DFT results

Compound & Space group & System & Theory & Work function [eV] \\
\hline
Sc3S2 & R-3m & (11-20) surface, 7.1 Å film & DFT (LDA) & 2.9 \\